compound; space group; system; theory; remark; result
Zn3CdO4; Cm; +2% [100] uniaxial strain; RPBE; -; hole mass (harmonic mean over directions) 0.283 m_e
AlGa2InO6; Cm; -; DFT-LDA; -; hole mass (harmonic mean over directions) 2.788 m_e
Mo2W2Se7Te; P3m1; -; r2SCAN+rVV10; -; hole mass (harmonic mean over directions) 1.426 m_e
AlGa2ScN4; Cmm2; -; GGA-PBE; -; "hole mass (harmonic mean over directions) 0.447 m_e; energy relative to the P4mm order -13.33 meV/atom"
Al2Ga2PAs3; Cm; +1% [100] uniaxial strain; PBE+D4; -; hole mass (harmonic mean over directions) 0.185 m_e
Al5P4As; I-4; -; GGA-PBE; -; hole mass (harmonic mean over directions) 0.328 m_e
Sn4S3Se5; Cm; +1% isotropic strain within the (100) plane; DFT-LDA; doubtful; hole mass (harmonic mean over directions) 0.622 m_e
Ag2KPS4; I-42m; under an applied pressure of 4 GPa; r2SCAN+D3(BJ); -; hole mass (harmonic mean over directions) 0.421 m_e
TlGeI3; Cmcm; -; GGA-PBE; -; hole mass (harmonic mean over directions) 0.490 m_e
ZnMgSSe; P3m1; in the unit cell of CdZnSSe; GGA-PBEsol; -; hole mass (harmonic mean over directions) 0.390 m_e
LaSiGeNbO8; I-4m2; -; r²SCAN; -; hole mass (harmonic mean over directions) 1.246 m_e
GeSi2N4; Pm; +1.5% biaxial strain in the (100) plane, other dimensions held; GFN1-xTB (tight binding); -; "hole mass (harmonic mean over directions) 1.952 m_e; energy relative to the unstrained cell 6.403 meV/atom; mean in-plane stress, positive in tension 5.645 GPa"
InSc3Y3N7; R3m; +3% [0001] uniaxial strain; GGA-PBE; -; "hole mass (harmonic mean over directions) 0.428 m_e; energy relative to the unstrained cell 11.37 meV/atom; uniaxial stress, positive in tension 9.495 GPa"
Pb2STe; Pmm2; +1.5% isotropic strain within the (100) plane; GGA-PBEsol; doubtful: the gap is so narrow that the bands may be inverted; hole mass (harmonic mean over directions) 0.113 m_e
SnSi3C4; P-43m; -0.8% [111] uniaxial strain; GGA-PBE; -; "hole mass (harmonic mean over directions) 0.618 m_e; energy relative to the unstrained cell 1.008 meV/atom; uniaxial stress, positive in tension -3.418 GPa"
silicon dioxide; P1; -1.2% isotropic strain within the (001) plane; GGA-PBE; doubtful; hole mass (harmonic mean over directions) 5.006 m_e
GaBN2; R3m; at 20 GPa; MS2; -; hole mass (harmonic mean over directions) 0.595 m_e
disodium metasilicate; Cmc21; under biaxial strain of +2% in the (010) plane, other dimensions fixed; WC; doubtful; hole mass (harmonic mean over directions) 3.247 m_e
CSiO4; P21; -; DFT-LDA; -; hole mass (harmonic mean over directions) 2.472 m_e
BiLiBr4; -; free-standing 2D crystal, +1% equibiaxial in-plane strain; LDA+SOC; doubtful; hole mass (harmonic mean over directions) 1.176 m_e
Al3In2N5; R-3m; -1.2% isotropic strain within the (0001) plane; GGA-PBE; -; "hole mass (harmonic mean over directions) 0.705 m_e; energy relative to the unstrained cell 5.059 meV/atom; mean in-plane stress, positive in tension -6.505 GPa"
ZrSi5C6; R3; -; rev-vdW-DF2; -; hole mass (harmonic mean over directions) 1.102 m_e
SnGeSi2O8; C2; -; GGA-PBEsol; -; "hole mass (harmonic mean over directions) 3.395 m_e; shear modulus (Hill average) 21.52 GPa; Young's modulus (Hill average) 42.37 GPa; Poisson's ratio (Hill average) -0.016; longitudinal speed of sound in a polycrystal 3.539 km/s"
NaAlTe2; I4/mcm; +1.5% uniaxial strain along [100]; PBE+D4; doubtful; hole mass (harmonic mean over directions) 0.497 m_e
orthorhombic SiSe2; Ibam; +1% biaxial strain in the (100) plane, other dimensions held; rev-vdW-DF2; -; hole mass (harmonic mean over directions) 1.241 m_e
InScYN3; P3m1; +3.6% shear deformation between [11-20] and [0001]; AM05; doubtful; hole mass (harmonic mean over directions) 0.504 m_e
Ti2PbBaO6; Fm-3m; -; GGA-PBEsol; -; hole mass (harmonic mean over directions) 0.861 m_e
Al2Ga3InN6; Cm; +1% [010] uniaxial strain; rSCAN; -; hole mass (harmonic mean over directions) 0.556 m_e
GaIn4P5; R3m; -; r²SCAN; -; hole mass (harmonic mean over directions) 0.187 m_e
InZn2AgSe4; I-42m; -; GGA-PBE; -; hole mass (harmonic mean over directions) 0.128 m_e
BaCs4Br6; R-3c; +1.2% [11-20] uniaxial strain; r²SCAN; doubtful; hole mass (harmonic mean over directions) 2.462 m_e
Hf2SrBaO6; P4/mmm; -; GGA-PBE; doubtful; hole mass (harmonic mean over directions) 1.297 m_e